DFT results

1. Cs2LiFeF6 in P-3m1: PBE+U lowest q = 0 optical phonon frequency ν_opt (minus sign if imaginary) 42.20 cm^-1
2. Sn3GeO8 in Immm, +0.75% uniaxial strain along [010]: rigid-ion Morse (force field) E(ε) − E(0) 0.694 meV atom⁻¹, σ (uniaxial, tension positive) 2.603 GPa